First-principles data

LDA gives MgB$_2$O$_4$ (C2/c) a net moment of 0.00 μB/atom.

r2SCAN predicts that PuIn$_3$ (Pm-3m) has a net moment of 0.00 μB/atom.

r2SCAN+U gives CaCu$_2$Sc$_2$O$_6$ (I4/mmm) a net moment of 0.00 μB/atom.

HSE06+D3 predicts that Sn$_2$Te$_3$ (R-3m) has a net moment of 0.00 μB/atom.

HSE06 gives InTaO$_3$ (C2/m) a net moment of 0.00 μB/atom.

r2SCAN+rVV10 predicts that CsLiBrCl (Cmcm) has a net moment of 0.00 μB/atom.

r2SCAN gives Li$_2$Ca$_2$Ta$_3$O$_{10}$ (I4/mmm) a net moment of 0.00 μB/atom.

r2SCAN gives KPb (I4$_1$/acd) a net moment of 0.00 μB/atom.

r2SCAN gives BaSc2Si3O10 (P21/m) a net moment of 0.00 μB/atom.

r2SCAN gives Fe$_7$Ni$_2$ (Fmmm) a net moment of 2.32 μB/atom.

HSE06+D3 gives ReTe2 (P-1) a net moment of 0.00 μB/atom.

vdW-DF-cx predicts that Sn$_5$Se$_6$ (R-3m) has a net moment of 0.00 μB/atom.